DFT results

compound & space group & system & theory & remark & surface energy σ [J/m^2] \\
\hline
delta′-LiAl3 (111) surface & - & slab thickness = 11.6 Å & LDA (VWN) & doubtful: it includes the strain energy of another functional's geometry & 0.94 \\
Bi2O2Te & I4/mmm & (101) surface, 11.5 Å film & PBE+D4 & - & 0.74 \\
LiGaO2 (100) surface & Pna2_1 & slab thickness = 8.1 Å & DFT-PBEsol & - & 1.36 \\
M'-YTaO4 (010) surface & - & slab thickness = 16.3 Å & DFT-PBEsol & - & 0.74 \\
RuFe (110) surface & Pm-3m & slab thickness = 4.2 Å & CHGNet 0.3.0 (machine-learned potential) & - & 1.26 \\
Mg5ZnO6 (100) surface & C2/m & slab thickness = 12.8 Å & SevenNet-l3i5 (machine-learned potential) & - & 0.86 \\
Ni2TlS2 (101) surface & I4/mmm & slab thickness = 7.1 Å & MACE-MPA-0 (machine-learned potential) & - & 0.12 \\
TiHfCN (11-20) surface & R3m & slab thickness = 4.7 Å & vdW-DF-cx & doubtful: it includes the strain energy of another functional's geometry & 3.81 \\
Al2CTe (11-20) surface & R3m & slab thickness = 11.0 Å & DFT-PBEsol & doubtful: it includes the strain energy of another functional's geometry & 0.47 \\
wurtzite BN (10-10) surface & - & slab thickness = 4.4 Å & non-SCC DFTB+LJ (tight binding) & - & -1.21 \\
PtS (101) surface & P4_2/mmc & slab thickness = 9.0 Å & DFT-r2SCAN & - & 0.94 \\
ordered Zr0.5Ti0.5Si2 (010) surface & Pmmn & slab thickness = 7.2 Å & DFT (LDA) & - & 1.87 \\
MgS2 (11-20) surface & R-3m & slab thickness = 15.9 Å & r²SCAN+D4 & doubtful: it includes the strain energy of another functional's geometry & 0.77 \\
ZrSiC2 (11-20) surface & P6_3mc & slab thickness = 6.6 Å & revPBE & doubtful: it includes the strain energy of another functional's geometry & 1.10 \\
Li2AuNiO4 & I-4m2 & (100) surface, 8.6 Å film & DFT-PBE & - & 0.11 \\
Al3AsSb2 (010) surface & Imm2 & slab thickness = 19.1 Å & PBE+D3 & doubtful: it includes the strain energy of another functional's geometry & 0.71 \\